DFT results

We ran r²SCAN+rVV10 on Ba1 In2 Se6 Si1(100) surface [I422, no. 97] and found that its surface energy per unit area is 0.27 J/m2.
We ran GGA-PBE on BaCa3Au4 [P2/c] and found that its average volume per atom is 27.9 Å³/atom.
When Eu1 P2 Zn2 [P-3m1, no. 164] is calculated with r²SCAN, the mass per unit volume is 5.82 g/cm3, the ΔE vs. competing phases is -90 meV per atom, the atomisation energy per atom is 3.24 eV atom⁻¹ and the D(E_F) is 0.13 per eV per atom.
When B1 N3 Sr3 [P4/mmm, no. 123] is calculated with HSE, the calculated band gap is 1.33 eV.
When Ag3NbTe4 [P-43m] is calculated with r²SCANh, the average volume per atom is 33.4 Å³/atom.
When Cr1 Mo1 O6 [Imm2, no. 44] is calculated with r²SCAN+U, the mass per unit volume is 3.27 g/cm3 and the ΔE vs. competing phases is 92 meV per atom.
When Hf1 Zr2(001) surface [Cm, no. 8] (alt. termination) is calculated with r²SCAN, the surface energy per unit area is 1.90 J/m2.
When the (010) surface of LaNiAl2 [Cmcm] is calculated with r²SCAN, the r2SCAN E_ads(NH3, molecular) is -0.84 eV.